Simulation summary

formula & system & functional & remark & energy to release H into an interstitial site 5.5 Å into ZnO, Fermi level at the ZnO conduction-band minimum [eV] \\
\hline
an O vacancy with added H near the interface of amorphous Al2O3 on ZnO(11-20) & 0.5 Å into the ZnO from interface 1 & hybrid DFT (HSE06) & one site in one model; not checked against measurements & 1.51 \\